Calculated properties

W diffusion along the coincidence interface of Ru(0001) with bcc Ta(110) (matched at 6:5 surface cells, rotated by 19.5°, Ta strained by 0.2% and -1.8%) was studied in r2SCAN (remark: this method missed its lab check; an idealized interface; metastable, as the host can rebuild around the defect), where its Q = E$_{f}$ + E$_{m}$ along [2$\bar{1}$$\bar{1}$0] (E$_{f}$ = 0 if no defect must form) equals 4.04 eV, its Q = E$_{f}$ + E$_{m}$ along [01$\bar{1}$0] (E$_{f}$ = 0 if no defect must form) equals 4.26 eV, its change in diffusion activation energy from bulk to boundary (direction of lowest activation energy) equals -1.23 eV and its activation energy in the easiest direction minus the bulk value, plus the segregation energy equals -1.33 eV.
Within PBEsol, C diffusion along the (11-23)[1-100] symmetric tilt grain boundary in hcp Ru (remark: the same calculation in r2SCAN missed its lab check) is found to have a Q = E$_{f}$ + E$_{m}$ along [1$\bar{1}$00] (E$_{f}$ = 0 if no defect must form) of 0.55 eV, a Q = E$_{f}$ + E$_{m}$ along [11$\bar{2}$$\bar{2}$] (E$_{f}$ = 0 if no defect must form) of 1.06 eV, a change in diffusion activation energy from bulk to boundary (direction of lowest activation energy) of -1.03 eV and an activation energy in the easiest direction minus the bulk value, plus the segregation energy of -2.30 eV.
fluorine diffusion along the CSL heterointerface of Rh(111) and N-terminated TaN(0001) in the WC structure (matched at 16:13 surface cells, rotated by 13.9°, TaN strained by 1.5% and 1.5%) was studied in r2SCAN (remark: this method missed its lab check; an idealized interface), where its Q = E$_{f}$ + E$_{m}$ along [$\bar{1}$01] (E$_{f}$ = 0 if no defect must form) equals 1.98 eV and its Q = E$_{f}$ + E$_{m}$ along [1$\bar{2}$1] (E$_{f}$ = 0 if no defect must form) equals 1.98 eV.
Si self-diffusion in bulk diamond-cubic Si (charge 0) was studied in r2SCAN (remark: not checked against measurements; not relaxed in its magnetic state), where its Arrhenius activation energy for diffusion, including any point-defect formation term equals 4.35 eV.